Computed values

| crystal | space group | case | method | result |
|---|---|---|---|---|
| In2GaAlO6 | P-6m2 | neutral O vacancy (next to 1 Al), 30-atom cell, from the pure elements | MACE-MPA-0 (machine-learned potential) | ΔEf 5.03 eV |
| CaZnBiF | P4/nmm | (100) surface plane, film thickness 4.2 Å | DFT (r2SCAN) | calculated Eg (direct) 0.438 eV |